Calculated properties

compound & symmetry & functional & result \\
\hline
F₆MgSi & R-3 & DFT-HSE06 & κph at 300 K along the most thermally conductive direction, from the BTE at the HSE06 level 5.26 W/(m K) \\
AlB2-type Si₂U & - & DFT-r2SCAN & bulk modulus 106 GPa \\